[LDA (VWN)] YCl [R-3m]: density of states at the Fermi level = 1.994 states/eV per atom, mean Fermi velocity = 0.958 10⁵ m/s
[LDA] NbW [Cmmm], (010) surface, 11.2 Å film: surface energy = 3.03 J/m2
[PET-MAD-S 1.6 (machine-learned potential)] W3Ge2Si4 [C2/m], (010) surface, 9.2 Å film: surface energy = 1.96 J/m2
[PBE] LiMgPdSn-type VFeCoSi (110), 6.0 Å film: work function = 4.60 eV
[PBE] Co [Fm-3m], (110) surface, 13.7 Å film: mean distance to the nearest neighbour = 2.426 Å, distance between the film's outermost nuclei = 12.21 Å, shortest distance between two atoms = 2.363 Å
[PW91] Al2NP [P3m1, trigonal] (remark: doubtful: it includes the strain energy of another functional's geometry): formation energy = -0.79 eV/atom
[PBEsol] W3Ni (111) [Pm-3m, cubic], 8.9 Å film: mean distance to the nearest neighbour = 2.676 Å, distance between the film's outermost nuclei = 6.574 Å, shortest distance between two atoms = 2.671 Å
[PBEsol] CuO (copper(II) oxide) [P42/mmc, tetragonal], (101)-oriented surface, 7.6 Å film: mean distance to the nearest neighbour = 1.856 Å, distance between the film's outermost nuclei = 6.057 Å, shortest distance between two atoms = 1.819 Å
[r2SCAN] HfTiCSi (100) [Pmn21, orthorhombic], 7.6 Å film: work function = 3.16 eV
[HSE06] Ca2Ti2MnO8 [C2/m, monoclinic] (remark: doubtful: it includes the strain energy of another functional's geometry): energy of mixing from Ca2Mn3O8 and Ca2Ti3O8 in the C2/m structure = -6.543 meV/atom
[PBEsol] Si3CO8 [C2, monoclinic], neutral interstitial hydrogen atom, 24-atom cell: largest shift of a host atom = 0.955 Å
[LDA] ferroelectric LN (11-20), 10.4 Å film: ionization potential = 6.87 eV
[PBEsol] Hf2ZrSnO8 [P1, triclinic] (remark: doubtful): hole mass (harmonic mean over directions) = 2.514 m_e
[r2SCAN] alpha-Sr2CrO4 (001) [I4/mmm, tetragonal], 6.4 Å film (remark: doubtful: it includes the strain energy of another functional's geometry): surface energy = 0.71 J/m2
[PBE] PbCSi6 [R3m, rhombohedral]: density of states within about 0.4 eV of the Fermi level = 0.225 states/eV per atom
[HSE06] P-gold monobromide, atomically thin sheet, 1 layer: calculated smallest direct gap = 2.987 eV